DFT results

Crystal; Symmetry; Theory; Result
CrNi₃Pt₄; #139; r2SCAN; "stiffness coefficient c11 325 GPa; stiffness coefficient c12 171 GPa; stiffness coefficient c13 167 GPa; stiffness coefficient c33 276 GPa; stiffness coefficient c44 126 GPa; stiffness coefficient c66 126 GPa"
Rb₃DyBi₂Te₆; #12; r2SCAN+rVV10; "Dy–Te nearest-neighbor distance 3.10 Å; Bi–Te nearest-neighbor distance 3.15 Å; Rb–Te nearest-neighbor distance 3.62 Å"
Er₂CoGe₂; #12; r2SCAN; B_0 97 GPa
Ag2PbTiF8; P2/m; r2SCAN; "electric field gradient V_zz at Ag 10.4 ×10²¹ V/m²; EFG asymmetry parameter η at the Ag site 0.05; electric field gradient V_zz at Pb -22.8 ×10²¹ V/m²; EFG asymmetry parameter η at the Pb site 0.23; electric field gradient V_zz at Ti 4.27 ×10²¹ V/m²; EFG asymmetry parameter η at the Ti site 0.57"
Ce₂Ni₃Si₅; #72; r2SCAN; "avg. Bader vol. (Ce) 18.7 Å^3; avg. Bader vol. (Ni) 14.1 Å^3; avg. Bader vol. (Si) 15.3 Å^3"
Rh3Pt2B2; C2/m; r2SCAN; atomization energy per atom with SOC 5.70 eV atom⁻¹
Nb₆AuAl; #200; r2SCAN; "magnetization 0.16 T; electron spin polarisation at ε_F -4 %"
Ba₂YPaO₆; #12; HSE06; "computed min. direct gap 5.51 eV; bandgap calculated with spin–orbit coupling (SOC) 5.20 eV; computed direct band gap with SOC 5.27 eV"